First-principles data

Q: What does LDA give for MoAlSi (#153) (at the lattice parameters of TaAlSi)?
A: The calculated bandgap energy is 0.0 eV.

Task: estimate the PBEsol result for AuCuF6 (#148) (shear strain of +3% between the [0001] and [11-20] directions).
Answer: strain energy 0.991 meV atom⁻¹ and shear component of the stress tensor 0.770 GPa

Q: What does HISS give for Ba2SnS4 (Ama2)?
A: The harmonic mean of the directional hole effective masses is 0.799 m0.

Q: What does HSE06 give for ScZnRhO4 (#74)?
A: The formation energy from the elements is -2.1 eV atom⁻¹.

Q: What does r2SCAN give for dipotassium hexafluorostannate (#162)?
A: The volume is 18 Å^3/atom.

Q: What does PBEsol give for Ti3AlB (Pm-3m)?
A: The D(E) averaged from about 0.2 eV below to about 0.2 eV above EF is 0.592 states/eV per atom.

Q: What does r2SCAN give for lanthanum indium oxide (#194) (at 4 GPa)?
A: The relative volume change is -2.637 %.

Q: What does r2SCAN give for lithium tetrathiophosphate (#215) (remark: without LO-TO splitting)?
A: The top zone-centre optical mode is 531 1/cm.

Q: What does r2SCAN give for Cs2PtF4Cl2 (I4/mmm)?
A: The calculated smallest direct gap is 2.366 eV.

Task: estimate the r2SCAN result for MgCuF4 (P21/c).
Answer: formation energy from the elements -2.8 eV atom⁻¹

Task: estimate the N12 result for BeOsSn (I4mm).
Answer: lowest q = 0 optical phonon frequency ν_opt (minus sign if imaginary) 124.7 1/cm

Q: What does HSE06 give for Fe9Zn2Cd (#65)?
A: The net magnetization is 2.2 μB per atom.

Task: estimate the r2SCAN result for B2AsP (Cm).
Answer: maximum phonon frequency at Γ (simulation cell) 772.6 1/cm and ΔH_mix relative to BP (P63mc) and BAs (P63mc) 15.34 meV atom⁻¹

Task: estimate the PBEsol result for SrPd2Al (#194) (remark: without LO-TO splitting).
Answer: top zone-centre optical mode 302 1/cm

Q: What does r2SCAN give for MgSnO3 (Cmcm)?
A: The volume is 11 Å^3/atom.

Task: estimate the MACE-MPA-0 (machine-learned potential) result for KY2NbO6 (C2/m).
Answer: lowest q = 0 optical phonon frequency ν_opt (minus sign if imaginary) 77.41 1/cm